{"formula": "a single Nb adatom at an A step (with a square microfacet) of Ag(111)", "xc": "r²SCAN+rVV10", "remark": "this method missed its lab check on metal adatoms; the adatom is metastable, as it's lower once it enters or rearranges the surface", "E_ads at the step foot (vs. free atom, negative = bound) [eV]": -3.518}
{"formula": "the reaction Zr(CH3)2Cp2* → Zr(CH2)(CH3)Cp2* + H* on Al-terminated D023-ZrAl3(110)", "xc": "rev-vdW-DF2", "remark": "this method missed its lab check; the barrier may be too low, as DFT didn't follow the whole path", "transition-state energy relative to the adsorbed reactant [eV]": 0.92, "E_TS − E(gas-phase reactant) [eV]": 0.17}
{"formula": "HfO2", "sg": "Pca21", "case": "interstitial Mn, with the pure elements as reservoirs", "xc": "rev-vdW-DF2 with HSE06 band edges", "remark": "a lower state may be missing; not checked against measurements", "defect formation enthalpy with the Fermi energy at midgap [eV]": 3.50, "thermodynamically stable charge state at E_F = E_VBM + E_g/2 [e]": 2}
{"formula": "VCl4 + Al(N(CH3)2)3 → V(N(CH3)2)Cl3 + Al(N(CH3)2)2Cl (ligand exchange, gas phase)", "xc": "ωB97X-D3(BJ)", "bond length r(V–Cl) (reactant 1, reacting bond) [Å]": 2.12, "V-Cl Mayer BO (reacting bond, reactant 1)": 1.20, "Hirshfeld charge of V in the first reactant [e]": 0.34, "length of the aluminum–nitrogen bond that reacts in the second reactant [Å]": 1.78, "Mayer bond order of the reacting Al-N bond in the second reactant": 1.11, "Hirshfeld (stockholder) charge of aluminum in the second reactant [e]": 0.58}
{"formula": "amorphous SiO2 with a surface OH density of 4.1 nm⁻²", "case": "reaction O-H* + O-Y(MeCp)2* → (O)2Y(MeCp)* + MeCpH (later ligand exchange; following O-H* + Y(MeCp)3 → O-Y(MeCp)2* + MeCpH; the grafted Y is bonded to one O and one OH of the surface), A_cell = 1.45 nm²", "xc": "RPBE//r²SCAN+rVV10", "remark": "r2SCAN+rVV10 missed its lab check on barriers; one patch of a glass that a learned potential made", "E_a as the largest rise from a minimum to a saddle point [eV]": 0.83, "reverse barrier from the adsorbed products [eV]": 0.62}
{"formula": "O vacancy defect near the polar-face SiO2/4H-SiC interface, model no. 4", "case": "5.1 Å into the amorphous SiO2 from interface 1, the Si face, (0001), of 4H-SiC against SiO2, total charge 0, reaction: Si-Si + a free H atom → Si• + H-Si, or a bridge of H", "xc": "HSE06 hybrid DFT", "remark": "one path at one site in one model; not checked against measurements", "activation energy of the forward reaction [eV]": 0.05, "backward barrier [eV]": 2.39, "ΔE = E_final − E_initial [eV]": -2.34}
{"formula": "non-crystalline In–Ga–Zn oxide with [In]:[Ga]:[Zn] = 10:1:1", "case": "O atom (bonded to 3 In; 3.26 Å from the defect) at an O vacancy holding one H (charge +1; as H on metal; the missing O was bonded to 1 In, 1 Ga and 1 Zn; nearest metals Ga at 1.8 Å, Zn at 2.0 Å, In at 2.2 Å, In at 3.3 Å and In at 3.7 Å)", "xc": "r2SCAN meta-GGA", "remark": "such values missed their lab check; a learned potential made the glass; the structure isn't a minimum in HSE06", "¹⁷O quadrupole coupling C_Q (eQV_zz/h) [MHz]": 2.37, "electric field gradient asymmetry parameter": 0.81}
{"formula": "bare m-ZrO2(-111) surface", "case": "C atom (in C4H9S; bonded to 2 H and 2 C; 2.5 Å above the adsorbate-free surface's top heavy atom) of reacted BuSH (split into C4H9S (on Zr) and H (on O)), adsorbed at a surface density of 0.75 × 10¹⁴ per cm²", "xc": "r²SCAN+rVV10", "remark": "other products may be lower", "internuclear distance of the carbon-hydrogen bond [Å]": 1.10, "C–C bond length [Å]": 1.52}
{"formula": "AlN, layered hexagonal, buckling suppressed by constraint, cation-site dopants Sr (12.5%) and Ge (12.5%)", "case": "zero stress, one Al36Sr6Ge6N48 special quasirandom structure (SQS)", "xc": "HSE06 on r²SCAN+rVV10 geometries", "remark": "this method missed its lab check", "calculated band gap (counting any defect levels) [eV]": 2.67}
{"formula": "amorphous In-Ga oxide (In:Ga = 1:5)", "case": "Ga atom (bonded to 4 O; 4.00 Å from the defect) at an O vacancy (charge +2; the missing O was bonded to 3 Ga; nearest metals Ga at 1.4 Å, Ga at 2.2 Å, Ga at 2.4 Å, Ga at 3.4 Å and Ga at 3.5 Å)", "xc": "r2SCAN meta-GGA", "remark": "such values missed their lab check; a learned potential made the glass; the structure isn't a minimum in HSE06; includes a lasting rearrangement of the glass", "⁷¹Ga QCC (C_Q) [MHz]": 28.4, "electric field gradient asymmetry parameter": 0.37}
{"formula": "Y silicate Y-O scission by HF2⁻ (Y(OH)2(H2O)-OSi(OH)3 cluster, aqueous phase)", "case": "3 additional explicit water molecules, 1 M etchant, pathway in which the metal first binds the incoming group", "xc": "ωB97M-V/C-PCM//B3LYP-D4", "remark": "this method missed its lab check; includes the metal's uptake of water; the metal may hold too few waters; forms with a further bridge, which can be much lower, were left out", "G(TS2) − ΣG(isolated reactants) for the Y–F bond-forming step at 25 °C [kJ/mol]": -123.8, "ΔG(TS3, Y–O cleavage) vs. separated reactants at 25 °C [kJ/mol]": -122.4}
{"formula": "gadolinium-doped Hf0.25Zr0.75O2 in the polar Pca2_1 phase, Gd on 6.25% of cation sites with compensating V_O on 1.56% of O sites", "case": "zero stress, one Zr23Hf7Gd2O63 special quasirandom structure (SQS)", "xc": "r²SCAN+rVV10", "volume per cation [Å3]": 34.15, "average polar anion displacement relative to the fluorite structure [Å]": 0.274}